Calculated properties

TlIrS2 (R-3m)
functional: HSE06 with spin-orbit coupling where it matters, averaged at 300 K, over all directions
mean hole mass in HSE06: 0.56 mₑ

Mg2ZnBeTe4 (Pmn21), carriers: holes
functional: HSE06 with spin-orbit coupling where it matters, averaged at 300 K, over all directions
mean hole mass in HSE06: 0.61 mₑ

AgZnBeAlTe4 (I-4)
functional: HSE06 with spin-orbit coupling where it matters, averaged at 300 K, over all directions
mean hole mass in HSE06: 0.54 mₑ

MgBe3Te4 (I-42m)
functional: HSE06 with spin-orbit coupling where it matters, averaged at 300 K, over all directions
mean hole mass in HSE06: 0.53 mₑ

Mg2CdZn2S5 (Pm), carriers: holes
functional: HSE06 with spin-orbit coupling where it matters, averaged at 300 K, over all directions
mean hole mass in HSE06: 0.70 mₑ

MgZnBe2Te4 (Pc), carriers: holes
functional: HSE06 with spin-orbit coupling where it matters, averaged at 300 K, over all directions
mean hole mass in HSE06: 0.52 mₑ

LaInS2 (R-3m)
functional: HSE06 with spin-orbit coupling where it matters, averaged at 300 K, over all directions
mean hole mass in HSE06: 0.38 mₑ

Al3Si2As3 (Pmn21), carriers: holes
functional: HSE06 with spin-orbit coupling where it matters, averaged at 300 K, over all directions
mean hole mass in HSE06: 0.56 mₑ